Task: estimate the r2SCAN meta-GGA result for Ag2 Bi1 Sn1 [P4/mmm].
Answer: magnitude of CQ(Bi) 44.3 MHz and highest-frequency Bi NQR line 7.39 MHz

Q: What does r2SCAN meta-GGA give for LaRuZn [P-62m]?
A: The magnitude of CQ(Zn) is 6.09 MHz and the highest-frequency Zn NQR line is 1.70 MHz.

Task: estimate the r²SCAN+U result for O6 Sc1 Sr2 W1 [R-3].
Answer: magnitude of CQ(O) 1.13 MHz and highest-frequency O NQR line 0.323 MHz

Q: What does r2SCAN meta-GGA give for Cr1 Ir2 Ni1 [Pmmm]?
A: The magnitude of CQ(Ni) is 9.71 MHz and the highest-frequency Ni NQR line is 4.89 MHz.